Computed values

Within r2SCAN+rVV10, Sc,Mo-codoped polar orthorhombic HfO2 (Pca2₁) with 12.5% Sc and 6.25% Mo on the cation sites (unstressed, disorder represented by a single Hf26Sc4Mo2O64 quasirandom cell) is found to have a mean Born effective charge of Sc of 4.06 e, a mean Born effective charge of Hf of 5.25 e, a mean Born effective charge of Mo of 6.21 e and a mean Born effective charge of O of -2.58 e.
An O atom (bonded to 3 Ga; 3.41 Å from the defect) at interstitial H (charge -1; as H on metal; nearest metals Zn at 1.6 Å, Zn at 1.7 Å, Zn at 2.8 Å, Ga at 3.0 Å and Zn at 3.1 Å) in amorphous Ga-Zn oxide (Ga:Zn = 2:1) was studied in HSE06 on r2SCAN geometries (remark: such values missed their lab check; a learned potential made the glass; usually not the lowest form at this charge), where its quadrupole coupling C_Q of ¹⁷O equals 5.35 MHz.
Within LAK ΔSCF on r2SCAN geometries, an O atom (of a hydroxyl; neighbours In at 2.26 Å (which has 6 O), In at 2.38 Å (6 O), In at 2.46 Å (6 O); H at 0.970 Å; 0.97 Å from the defect) at interstitial H (charge -1; as a hydroxyl; nearest metals In at 2.5 Å, In at 2.5 Å, In at 2.6 Å, In at 2.9 Å and In at 2.9 Å) in amorphous In-Zn oxide (In:Zn = 5:1) (remark: a learned potential made the glass; the structure isn't a minimum in HSE06; it may ionize in a larger cell; metals trap two of the electrons, and in HSE06 such forms are almost never as stable as charge +1; includes a lasting rearrangement of the glass; without the cell's charged background, about 0.2 eV higher per unit of positive charge) is found to have a core-level O 1s binding-energy shift (relative to its element's mean in the defect-free film) of 1.46 eV.
Within RPBE//r2SCAN+rVV10, the reaction O-H* + ZnMe2 → O-ZnMe* + CH4 (first ligand exchange) on hydroxylated m-HfO2(-111) surface with 2.3 nm⁻² terminal and 2.3 nm⁻² bridging OH (simulation cell of area 1.31 nm²) (remark: not checked against measurements; includes a rearrangement of the surface; the reference surface relaxed to a lower form) is found to have an adsorption energy before reaction (negative if bound) of 0.34 eV.
Within r2SCAN + transition-state theory with a kT/h prefactor, the Si DB (back-bond neighbors: 1 Ge, 1 O, 1 Si) near the SiO2/strained Si0.5Ge0.5(001) interface (in-plane lattice constant of Si) (0.7 Å into the Si0.5Ge0.5 from interface 2, total charge 0, reaction: Si-H → H in one of that atom's back bonds) (remark: one path at one site in one model; the same calculation in HSE06 missed its lab check) is found to have a log10 of the zero-point-corrected forward rate per second (at 125 °C) of -9.6 and a log10 of the zero-point-corrected forward rate per second (at 400 °C) of -0.2.
Within r2SCAN on HSE06 geometries, the (Si_Ga–Va_Ga) defect complex in GaP (charge +1, spin 3/2, about Cs symmetry, nucleus: P with 3 Ga at 2.35 to 2.36 Å, with the most spin) (remark: the ground state is unsure) is found to have a net spin on the atom (in its Voronoi cell) of 0.639 electrons.
A Pt_Zr center in monoclinic ZrO2 (space group P2_1/c) (charge +1, spin 1/2, about C1 symmetry, nucleus: O with 3 Zr at 2.03 to 2.18 Å, 3.01 Å from the atom with the most spin) was studied in HSE06 hybrid DFT, where its isotropic ¹⁷O hyperfine coupling a equals -2.38 MHz, its axial ¹⁷O hyperfine coupling b (A∥ = a + 2b) equals -2.81 MHz, its quadrupole coupling eQVzz/h of ¹⁷O equals -0.91 MHz, its field-gradient asymmetry η equals 0.64, its net spin on the atom (in its Voronoi cell) equals 0.015 electrons and its net p spin on the atom (in its PAW sphere) equals 0.014 electrons.
B on Mg's site next to Ga on Mg's site in MgO (space group Fm-3m) (charge +1, spin 1/2, about Cs symmetry, nucleus: Ga with 6 O at 1.96 to 2.13 Å, part of the defect, 3.47 Å from the atom with the most spin) was studied in DD-PBE0 on HSE06 geometries (remark: this charge is never the stable one; the isotropic part lacks core polarization), where its isotropic ⁶⁹Ga hyperfine coupling a equals -3.10 MHz and its axial ⁶⁹Ga hyperfine coupling b (A∥ = a + 2b) equals 0.25 MHz.
Within r2SCAN+rVV10, interstitial Mn in cristobalite-like GeSe2 (space group I-42d) is found to have a distance from the Mn atom to its nearest neighbour, Se (charge +2) of 2.55 Å, a distance from the Mn atom to its nearest neighbour, Se (charge 0) of 2.49 Å, a distance from the Mn atom to its nearest neighbour, Se (charge -2) of 2.48 Å and a distance from the Mn atom to its nearest neighbour, Se (charge -3) of 2.45 Å.
Hf-substituted GaN (P63mc, Ga-site dopant fraction 6.25%, dopant concentration 2.7×10²¹ cm⁻³) (periodically repeated neutral dopants, lattice constants fixed at the undoped r2SCAN values, no SOC) was studied in r2SCAN meta-GGA (remark: not checked against measurements), where its dopant scattering potential for electrons (rms matrix element times cell volume, between states 0.61 Å⁻¹ apart and 1.21 eV from the band edge) equals 27 eV Å³.
A Co_La center in hexagonal La2O3 was studied in r2SCAN with HSE06 band edges (remark: this method missed its lab check on levels), where its zero phonon line (electron capture at charge 0) equals 2.86 eV, its relaxation energy (electron capture at charge 0) equals 1.04 eV, its mean phonon energy (electron capture at charge 0) equals 64 meV, its lower bound on the Huang Rhys factor (electron capture at charge 0) equals 16.1, its classical barrier to nonradiative capture (electron capture at charge 0) equals 0.80 eV and its emission width at 300 K (electron capture at charge 0) equals 0.66 eV.
A C atom (in C4H10AlO; bonded to 3 H and Al) of reacted AlMe2(OiPr) (split into C4H10AlO (on Ge and Si) and CH3 (on Si)) on Si0.5Ge0.5(100)-p(2×2) (clean, asymmetric-dimer model) (adsorbed at a surface density of 0.82 × 10¹⁴ per cm²) was studied in r2SCAN on r2SCAN+rVV10 geometries (remark: one random arrangement of the alloy; other products may be lower), where its Bader charge of C (ground state) equals -0.81 e, its Bader charge of C (with the core hole, counting its charge) equals -1.44 e and its adsorbate's gain of Bader electrons with the core hole (which overstates the charge transfer) equals 0.31.
Within ωB97X-D3(BJ), the transition state of the gas-phase protolysis Al(CH3CH(CH3)O)(CH3)2 + CH3SH → Al(CH3CH(CH3)O)(CH3S)(CH3) + CH4 (S = 0 pathway) is found to have a magnitude of the imaginary frequency of 1217 cm-1, a Al-H distance (additional bond between the two reactants) of 1.83 Å, a Al-H Mayer bond order (additional bond between the two reactants) of 0.15 and a total Hirshfeld charge on the first reactant's atoms of -0.06 e.
An Ir_Mo center in 2H-MoSe2 was studied in DD-RSH-CAM (remark: a further charge may be stable), where its highest stable charge equals 1 e.
cyclo[CCH2CH2CHCCH2CHCH](ads) + O(ads) → cyclo[CCH2CHCHCCH2CHCH](ads) + OH(ads) on Rh(100) was studied in harmonic transition-state theory on RPBE//rev-vdW-DF2, where its log10 of the forward rate constant in s⁻¹ (200 °C, per site at unit coverages) equals 1.3, its log10 of the forward rate constant in s⁻¹ (300 °C, per site at unit coverages) equals 3.2, its log10 of the forward rate constant in s⁻¹ (400 °C, per site at unit coverages) equals 4.6 and its log10 of the backward rate constant in s⁻¹ (300 °C, per site at unit coverages) equals 1.8.
The reaction Zn(CH3)2(g) → ZnCH3* + CH3* (dissociative adsorption; ZnCH3 goes to the Sb atom and CH3 to the In atom) at two bonded surface atoms (bare In and bare Sb) on clean InSb (110) (surface supercell of 1.80 nm²) was studied in transition-state theory on r2SCAN+rVV10 (remark: this method missed its lab check on barriers; a lower path may exist), where its log10 of the rate of crossing the barrier in s⁻¹ (from the gas at 1 Torr, per free site, 300 °C) equals 2.8, its log10 of the rate of crossing the barrier in s⁻¹ (from the gas at 1 Torr, per free site, 400 °C) equals 2.7, its log10 of the rate of crossing the barrier in s⁻¹ (from the gas at 1 Torr, per free site, 500 °C) equals 2.6, its log10 of the rate constant of crossing the barrier in s⁻¹ (from the adsorbed state, 300 °C) equals 7.7, its log10 of the rate constant of crossing the barrier in s⁻¹ (from the adsorbed state, 400 °C) equals 8.5 and its log10 of the rate constant of crossing the barrier in s⁻¹ (from the adsorbed state, 500 °C) equals 9.0.
The reaction Si-O + H2 → Si-H + H-O of one molecule with one Si-O bond in amorphous SiOₓ with x = 1.75 (modelled as Si40O70) (at one 1.63 Å bond picked for a low product, with the attacked Si bonded to 4 O, and the leaving O to 2 Si at an angle of 139° to the bond) was studied in r2SCAN+rVV10 (remark: not checked against measurements; the glass is a bond-switching model), where its energy of the molecule beside the bond before it reacts (relative to the free gas and the empty glass) equals -0.10 eV.
The (Sn_Si–Cu_i) defect complex in Si (spin-polarized, total moment 0 μB at charge state +1 and 1 μB at charge state 0) was studied in r2SCAN meta-GGA (remark: depends on the cell's size; such energies were too low in their lab check), where its vertical emission energy if radiative (electron capture at charge +1) equals 0.08 eV, its vertical photoionization energy (electron release from charge 0) equals 0.10 eV, its vertical emission energy if radiative (hole capture at charge 0) equals 0.68 eV and its vertical photoionization energy (hole release from charge +1) equals 0.69 eV.
Within r2SCAN on PBEsol geometries, Mo randomly substituted for Ru in Ru (space group P6_3/mmc) (defect-to-lattice-site ratio 3.1:100) is found to have a density of states at the Fermi level of 0.79 states/(eV atom).
the gas-phase oxidative addition of PH3 to PtCl2(CO)2 to form PtH(PH2)Cl2(CO)2 was studied in ωB97M-V//ωB97X-D3(BJ), where its Eckart tunneling factor at the highest transition state (100 °C) equals 1, its Eckart tunneling factor at the highest transition state (200 °C) equals 1, its Eckart tunneling factor at the highest transition state (300 °C) equals 1 and its Eckart tunneling factor at the highest transition state (400 °C) equals 1.
The band of the symmetric N-H stretch of weakly hydrogen-bonded NH2 bonded to Si (one mode per cell) at the reacting site after the step N-H* + RuCp2 → N-Ru(C5H5)* + CpH on β-Si3N4(0001) with 6.0 NH2 and 6.0 NH per nm² (1.5 nm² cell) was studied in r2SCAN+rVV10 (remark: the product may have lower forms), where its mean length of the stretching bonds equals 1.013 Å, its Cartesian force constant between the bond's two atoms (along the bond) equals 40.6 eV/Å² and its hydrogen-bond length from H to C equals 2.41 Å.
Within B3LYP-D4/C-PCM, In-O bond cleavage of the In(OH)2(H2O)-OSn(OH)3 cluster for an oxide of In, Ga, Zn or Sn such as IGZO or ITO, by HF2⁻ anion in aqueous solution (3 additional explicit water molecules, 1 M etchant, pathway in which the metal first binds the incoming group) (remark: this method missed its lab check; the metal has fewer neighbors than in many solids, so may react far more easily than its film; the metal may hold too few waters; ωB97M-V's barriers on metals are below measured ones; forms with a further bridge, which can be much lower, were left out) is found to have a Gibbs energy rise at 25 °C (between the two points that set ωB97M-V's barrier) of 53.5 kJ/mol.
The band of the C-H stretch of CH3 bonded to N (the 5th highest in wavenumber of 6 such; one mode per cell) at the reacting site after the step Hf(NMe2)4 → Hf(NMe2)3* + NMe2* on bare AlN(10-10) (0.9 nm² cell) was studied in rev-vdW-DF2 (remark: the product may have lower forms), where its harmonic wavenumber equals 2811 cm-1.
Within TASK on r2SCAN geometries, Ge-doped AlP (F-43m, 3.8×10²⁰ cm⁻³, 1.56% of P sites substituted) (ordered neutral dopants, r2SCAN lattice parameters of the pristine host, site symmetry 3m, spin-orbit coupling neglected) (remark: not checked against measurements; another form is close in energy, and other methods may prefer it) is found to have a shift of the conduction band edge on doping (aligned at the host's cores) of 0.009 eV, a spectral weight kept by the conduction band edge of 100 %, a share of the conduction band edge on Ge of 0.6 % and a spin splitting of the conduction band edge (minority minus majority) of 0.006 eV.
the gas-phase ligand exchange Rh(MeCp)(chd) + AlCl3 → Rh(chd)Cl + Al(MeCp)Cl2 (chd: 1,3-cyclohexadiene) was studied in ωB97M-V//ωB97X-D3(BJ), where its Eckart tunneling factor at the highest transition state (100 °C) equals 1, its Eckart tunneling factor at the highest transition state (200 °C) equals 1, its Eckart tunneling factor at the highest transition state (300 °C) equals 1 and its Eckart tunneling factor at the highest transition state (400 °C) equals 1.
the reaction Cu(Me-amd)* → Cu* + Me-amd* on Al-terminated θ-CuAl2(001) precovered with 6.8 CH3 per nm² (1.46 nm² cell, Me-amd: N,N'-dimethylacetamidinate) was studied in r2SCAN+rVV10//rev-vdW-DF2 (remark: the same calculation in rev-vdW-DF2 missed its lab check on clean surfaces' barriers; the surface itself rearranges; the layer rearranges into a higher form than its reference, and a lower one may exist; the saddle has no imaginary mode on a rigid slab), where its activation barrier from the adsorbed reactant equals 0.43 eV.
Within TASK on r2SCAN geometries, Cu-doped ZnTe (F-43m, 5.6×10²⁰ cm⁻³, 3.12% of Zn sites substituted) (periodically arranged neutral impurities, cell dimensions from r2SCAN+rVV10 for the undoped crystal, no spin-orbit interaction) (remark: not checked against measurements) is found to have a shift on doping of the lowest level into which the valence band edge splits (minority spin) of -0.463 eV, a spectral weight of the lowest level into which the valence band edge splits (minority spin) of 17 %, a shift on doping of the second-lowest level into which the valence band edge splits (minority spin) of 0.176 eV and a spectral weight of the second-lowest level into which the valence band edge splits (minority spin) of 82 %.
Within r2SCAN on HSE06 geometries, a Mn_Al center in alpha-Al2O3 (charge -1, spin 5/2, about C3 symmetry, nucleus: Mn with 6 O at 1.99 to 2.21 Å, part of the defect and with the most spin) (remark: not checked against measurements) is found to have a quadrupole coupling eQVzz/h of ⁵⁵Mn of 33.2 MHz.
an O vacancy near the interface of amorphous Al2O3 on monolayer WSe2 (2.1 Å from interface 1 on the amorphous Al2O3 side, site bound to 3 Al, Fermi energy at the valence band edge of the WSe2 monolayer, chemical potential from molecular O2) was studied in HSE06+D3(BJ) (remark: one site in one model; not checked against measurements), where its formation energy (charge +1) equals 4.72 eV and its formation energy (charge 0) equals 5.98 eV.
the reaction SiH3N(CH3)2* → N(CH3)2* + SiH3* on Si-terminated TaSi2(10-12) whose surface already holds 7.9 CH3 per nm² (A = 1.53 nm²) was studied in harmonic transition-state theory on rev-vdW-DF2 (remark: this method missed its lab check on clean surfaces' barriers; the surface itself rearranges; an adsorbed state may be short-lived; it may split as it lands; the layer has a lower arrangement that the search missed; the saddle has no imaginary mode on a rigid slab; the layer rearranges into a higher form than its reference, and a lower one may exist; may be too fast, as any rise to the separated fragments isn't counted), where its log10 of the forward rate constant in s⁻¹ (200 °C) equals -5.2, its log10 of the forward rate constant in s⁻¹ (300 °C) equals -2.6 and its log10 of the forward rate constant in s⁻¹ (400 °C) equals -0.9.
Within HSE06 hybrid DFT, C on N's site next to a vacancy of N in BN (space group F-43m) (charge -1, spin 1/2, about Cs symmetry, nucleus: N with 4 B at 1.53 to 1.58 Å, 4.01 Å from the atom with the most spin, mean of 2 alike) is found to have an isotropic ¹⁴N hyperfine coupling a of 9.64 MHz, an axial ¹⁴N hyperfine coupling b (A∥ = a + 2b) of 1.05 MHz, a quadrupole coupling eQVzz/h of ¹⁴N of 0.33 MHz, a field-gradient asymmetry η of 0.68, a net spin on the atom (in its Voronoi cell) of 0.019 electrons and a net s spin on the atom (in its PAW sphere) of 0.003 electrons.
Copper replacing gold at the 60-degree (1/2)⟨110⟩ dislocation in Au (space group Fm-3m) (b = 1/2⟨110⟩, line direction ⟨110⟩, slip plane (111), defect spacing of 8.7 Å along the line) was studied in r2SCAN on PBEsol geometries (remark: this method missed its lab check in other metals), where its binding energy to the dislocation (positive if they attract) equals 0.08 eV.